compound; symmetry; case; functional; remark; ⁷³Ge Fermi contact hyperfine interaction [MHz]; ⁷³Ge axial hyperfine parameter b (defined by A∥ = a + 2b) [MHz]
GaN (gallium nitride); -; Ge_N, charge +1, spin 1, about C3v symmetry, nucleus: Ge with 4 Ga at 2.26 to 2.35 Å, part of the defect and with the most spin; r2SCAN on HSE06 geometries; the isotropic part lacks core polarization; 11.9; 13.7
low quartz (silica); -; B_Si–Ge_Si complex, charge +1, spin 1, about C1 symmetry, nucleus: Ge with 4 O at 1.71 to 1.79 Å, part of the defect, 3.55 Å from the atom with the most spin; DD-PBE0 on HSE06 geometries; "HSE06, which gave the structure, may spread the hole too far; the isotropic part lacks core polarization"; 2.52; -0.24
Ge (germanium); -; V_Ge–O_i complex, at the measured lattice, charge -1, spin 1/2, about Cs symmetry, nucleus: Ge with 4 Ge at 2.45 to 2.48 Å, 6.5 Å from the atom with the most spin; r2SCAN on HSE06 geometries; "probably depends on the cell's size; sensitive to the k-mesh; the isotropic part lacks core polarization"; -13.7; -0.62
zinc-blende SiGe; -; V_Ge–V_Si complex, an ordered alloy, charge -2, spin 1, about Cs symmetry, nucleus: Ge with 3 Si at 2.41 to 2.42 Å, with the most spin, mean of 2 alike; HSE06 hybrid DFT; the isotropic part lacks core polarization; -103; -7.00
rutile germanium dioxide; P4_2/mnm, no. 136; V_Ge–V_O complex, charge -1, spin 1/2, about Cs symmetry, nucleus: Ge with 6 O at 1.75 to 1.99 Å, 4.3 Å from the atom with the most spin; HSE06 hybrid DFT; the isotropic part lacks core polarization; 1.32; 0.01
beta-silicon nitride; P6_3/m, no. 176; C_N–Ge_Si complex, charge 0, spin 1/2, on the N site with 3 Si at a mean 1.73 Å, about Cs symmetry, nucleus: Ge with 3 N at 1.82 Å and 1 C at 1.86 Å, part of the defect, 1.86 Å from the atom with the most spin; r2SCAN on HSE06 geometries; the isotropic part lacks core polarization; 21.0; -0.75